| Compound | Space group | Method | Remark | E_f [eV atom⁻¹] | experimental value |
|---|---|---|---|---|---|
| GaAlZn2Ag2Se6 | P1 | r²SCAN | - | -0.69 | - |
| GaBiSb2S6 | R3m | r2SCAN+D3(BJ) | - | -0.43 | - |
| Cu3K2CsAs2 | R-3m | HSE | - | -0.42 | - |
| Be2KBO3F2 | R32 | LDA | doubtful: it includes the strain energy of another functional's geometry | -3.06 | - |
| PdBaAsO6 | P312 | HSE | - | -1.21 | - |
| ordered Ta0.5Nb0.5Mo4 | Cmmm | HSE | - | -0.10 | - |
| AlGa3N2P2 | R3m | GGA-PBEsol | - | -0.31 | - |
| CuLiP2 | C2/m | HSE | - | -0.26 | - |
| MgNaCsO2 | C2/c | GGA-PBEsol | - | -1.77 | - |
| CaZn4S5 | I-4m2 | PET-OMAD-S (machine-learned potential) | - | -1.00 | - |
| Sn3SSe2 | C2/c | PET-OMat-S (machine-learned potential) | - | -0.43 | - |
| IrNbTaHf | F-43m | GGA-PBEsol | - | -0.44 | - |
| Al2RaBr6 | R3 | SOGGA | doubtful: it includes the strain energy of another functional's geometry | -1.41 | - |
| Sn3ZrS7Se | R3m | r²SCAN | - | -0.78 | - |
| Ag2CdHfSe2Te2 | Fmm2 | GGA-PBEsol | - | -0.39 | - |
| SrO2 (strontium peroxide) | Cmcm | r²SCAN | - | -2.04 | SrO2 (I4/mmm): formation enthalpy -641.42 kJ/mol, or -2.216 eV/atom (298 K) |